Computed values

crystal & case & method & remark & H$_{rel}$ (298 K, separated reactants as zero) [kJ mol⁻¹] \\
\hline
an intermediate of the gas-phase protolysis Pt(CH3)3Cp + HCl → Pt(CH3)2CpCl + CH4 & singlet, whose only reacting bonds are the old Pt-C and the new H-C & ωB97M-V//ωB97X-D3(BJ) & not checked against measurements & 120.2 \\
the reactant complex of the gas-phase protolysis TiF4 + CH3OH → Ti(CH3O)F3 + HF & singlet & PBE0-D3(BJ)//ωB97X-D3(BJ) & not checked against measurements & -53.8 \\
product complex of the gas-phase reaction Si(CH3)3(N(CH3)2) + Si(OCH3)(OSiH3)3 → Si(CH3)3(OCH3) + Si(OSiH3)3(N(CH3)2) & singlet; second reactant: a molecular model of a methoxy group; surface modeled: silica & PW6B95-D3(BJ)//ωB97X-D3(BJ) & not checked against measurements & -38.5 \\
prereaction complex in the gas-phase formation of Mo(SiCl(OSiH$_{3}$)$_{2}$)Cl$_{4}$ from MoCl$_{5}$ and SiH$_{3}$OSiOSiH$_{3}$ & doublet; second reactant: a molecular model of a twofold Si, which is a silylene; surface modeled: silica & PBE0-D3(BJ)//ωB97X-D3(BJ) & not checked against measurements & -65.0 \\
ligand-exchange intermediate for RhCl(CO)$_{2}$(g) + AlH(CH$_{3}$)$_{2}$(g) → RhH(CO)$_{2}$(g) + Al(CH$_{3}$)$_{2}$Cl(g) & singlet, with both the old and the new bonds & r2SCAN-D4//ωB97X-D3(BJ) & not checked against measurements & -243.0 \\
prereaction complex for gas-phase formation of Rh(NH2NH)Cl2 and HCl from RhCl3 and N2H4 by protonolysis & calculated as a singlet & PBE0-D3(BJ)//ωB97X-D3(BJ) & not checked against measurements; a ground state's spin is unsure & -189.4 \\
the reactant complex of the gas-phase protolysis NbF5 + HCOOH → Nb(HCOO)F4 + HF & singlet & ωB97M-V//ωB97X-D3(BJ) & not checked against measurements & -97.9 \\
the reactant complex of the gas-phase reaction MoH2Cp2 + SiF(OSiH3)3 → MoHCp2F + SiH(OSiH3)3 & singlet; second reactant: a molecular model of a fluoride; surface modeled: silica & PBE0-D3(BJ)//ωB97X-D3(BJ) & not checked against measurements & -34.2 \\
product complex of the vapor-phase ligand redistribution AlCl3 + AlH(CH3)2 → AlHCl2 + Al(CH3)2Cl & calculated as a singlet & PBE0-D3(BJ)//ωB97X-D3(BJ) & not checked against measurements & -162.3 \\
post-reactive complex in the gas-phase abstraction reaction of VCl$_{4}$ with SiH$_{3}$ to give VCl$_{3}$ and SiH$_{3}$Cl & triplet & ωB97M-V//ωB97X-D3(BJ) & not checked against measurements & -270.2 \\
post-reaction complex of the silylation Ir(CH$_{2}$CHCH$_{2}$)(CO)$_{3}$ + SiH$_{4}$ → Ir(SiH$_{3}$)(CO)$_{3}$ + CH$_{3}$CHCH$_{2}$ in the gas phase & singlet & ωB97M-V//ωB97X-D3(BJ) & not checked against measurements & -107.1 \\
ligand-exchange intermediate for TaBr$_{5}$(g) + Al(CH$_{3}$)$_{2}$Cl(g) → TaBr$_{4}$Cl(g) + Al(CH$_{3}$)$_{2}$Br(g) & singlet, with both the old and the new bonds & r2SCAN-D4//ωB97X-D3(BJ) & not checked against measurements & -86.8 \\
ligand-exchange intermediate for MoO$_{2}$F$_{2}$(g) + AlH$_{3}$(g) → MoH(O)$_{2}$F(g) + AlH$_{2}$F(g) & singlet, whose only reacting bonds are the old Mo-F and the new Mo-H, off the path & PBE0-D3(BJ)//ωB97X-D3(BJ) & not checked against measurements & -110.5 \\
intermediate of the gas-phase reaction Ru(C2H5)Cp(CO)2 + B(OH)(OSiH3)2 → Ru(OB(OSiH3)2)Cp(CO)2 + C2H6 & singlet, whose only reacting bonds are the old Ru-C and the new H-C; second reactant: a molecular model of boron's hydroxyl; surface modeled: silica & r2SCAN-D4//ωB97X-D3(BJ) & not checked against measurements & 152.6 \\
intermediate of the gas-phase reaction Mo(MeCp)(CO)2(NO) + Si(NH2)4 → Mo(NH2)(CO)2(NO) + Si(NH2)3(cyclo[C(CH3)CHCHCHCH]) & singlet, with both the old and the new bonds; second reactant: a molecular model of an amino group; surface modeled: silicon nitride & ωB97M-V//ωB97X-D3(BJ) & not checked against measurements & 126.0 \\
reactant adduct of the vapor-phase abstraction step RuCl2(CO)3 + H → RuCl(CO)3 + HCl & calculated as a doublet & PBE0-D3(BJ)//ωB97X-D3(BJ) & not checked against measurements & -119.9 \\
entrance-channel complex of the gas-phase HfCl$_{4}$ + Si(NH$_{2}$)$_{4}$ → Hf(NH$_{2}$)Cl$_{3}$ + SiCl(NH$_{2}$)$_{3}$ reaction & singlet; second reactant: a molecular model of an amino group; surface modeled: silicon nitride & PW6B95-D3(BJ)//ωB97X-D3(BJ) & not checked against measurements & -157.5 \\
post-reaction complex of the silylation MoOF$_{4}$ + SiH$_{4}$ → MoO(SiH$_{3}$)F$_{3}$ + HF in the gas phase & singlet & PBE0-D3(BJ)//ωB97X-D3(BJ) & not checked against measurements & 66.2 \\
reactant complex of the gas-phase ligand exchange Al(CH3CH(CH3)O)(CH3)2 + AlCl3 → Al(CH3CH(CH3)O)(CH3)Cl + Al(CH3)Cl2 & singlet & PBE0-D3(BJ)//ωB97X-D3(BJ) & not checked against measurements & -227.9 \\
reactant complex of the gas-phase protolysis TiCpCl3 + HCOOH → Ti(HCOO)CpCl2 + HCl & singlet & PBE0-D3(BJ)//ωB97X-D3(BJ) & not checked against measurements & -29.3 \\
the reactant complex of the gas-phase reaction Al(CH3)3 + Si(OH)3(Si(OH)3) → Al(Si(OH)3)(CH3)2 + Si(OH)3(CH3) & singlet; second reactant: a molecular model of an oxygen vacancy, which is an Si-Si bond; surface modeled: silica & r2SCAN-D4//ωB97X-D3(BJ) & not checked against measurements & -88.7 \\
reactant complex of the gas-phase oxidative addition Ru(tmm)(CO)2 + N2H4 → Ru(NH2)2(tmm)(CO)2 & singlet; tmm: trimethylenemethane & PW6B95-D3(BJ)//ωB97X-D3(BJ) & not checked against measurements & -118.6 \\
ligand-exchange intermediate for Rh(CH$_{2}$CHCH$_{2}$)$_{3}$(g) + AlI$_{3}$(g) → Rh(CH$_{2}$CHCH$_{2}$)$_{2}$I(g) + Al(CH$_{2}$CHCH$_{2}$)I$_{2}$(g) & singlet, with both the old and the new bonds & ωB97M-V//ωB97X-D3(BJ) & not checked against measurements & -105.3 \\
the reactant complex of the gas-phase reaction MoOF4 + HOSiH2OSiH2OH → Mo(OSiH2OSiH2OH)(OH)F4 & singlet; path: proton relay through the neighboring OH; second reactant: a molecular model of a pair of neighbouring silanols; surface modeled: silica & PW6B95-D3(BJ)//ωB97X-D3(BJ) & not checked against measurements & -77.1 \\
pre-reaction complex of the gas-phase protolysis CuI + HCOOH → Cu(HCOO) + HI & singlet & r2SCAN-D4//ωB97X-D3(BJ) & not checked against measurements & -128.6 \\
the reactant complex of the gas-phase reaction Mo(CO)5 + cyclo[NHSiH2NHSiH2] → MoH(cyclo[NSiH2NHSiH2])(CO)5 & singlet; second reactant: a molecular model of a silazane ring of two Si; surface modeled: silicon nitride & PBE0-D3(BJ)//ωB97X-D3(BJ) & not checked against measurements; a structure keeps a stray imaginary mode & -109.7 \\
post-reaction complex of the silylation HfCl$_{4}$ + SiHCl$_{3}$ → Hf(SiCl$_{3}$)Cl$_{3}$ + HCl in the gas phase & singlet & PBE0-D3(BJ)//ωB97X-D3(BJ) & not checked against measurements & 153.1 \\
product complex of the gas-phase silylation Ru(Me-amd)2(CO)2 + SiH4 → Ru(Me-amd)(SiH3)(CO)2 + HMe-amd & singlet; HMe-amd: N,N'-dimethylacetamidine, Me-amd: N,N'-dimethylacetamidinate & r2SCAN-D4//ωB97X-D3(BJ) & not checked against measurements & -91.7 \\
exit-channel complex of the gas-phase Ga(CH$_{3}$)$_{3}$ + TiCl$_{4}$ → Ga(CH$_{3}$)$_{2}$Cl + Ti(CH$_{3}$)Cl$_{3}$ ligand exchange & singlet & r2SCAN-D4//ωB97X-D3(BJ) & not checked against measurements & -41.3 \\
reactant complex for gas-phase oxidative addition of HCl to Ru(C$_{6}$H$_{6}$) to give RuH(C$_{6}$H$_{6}$)Cl & triplet & PBE0-D3(BJ)//ωB97X-D3(BJ) (ωB97X-V for some structures) & not checked against measurements & -47.3 \\
entrance-channel complex of the gas-phase Ga(CH$_{3}$)$_{3}$ + OH → Ga(CH$_{2}$)(CH$_{3}$)$_{2}$ + H$_{2}$O abstraction & doublet & ωB97M-V//ωB97X-D3(BJ) & not checked against measurements & -155.4 \\
reactant complex (RC) for the ligand-exchange reaction AlF$_{3}$ + Al(CH$_{3}$)$_{3}$ → Al(CH$_{3}$)F$_{2}$ + Al(CH$_{3}$)$_{2}$F in the gas phase & singlet & r2SCAN-D4//ωB97X-D3(BJ) & not checked against measurements & -70.7 \\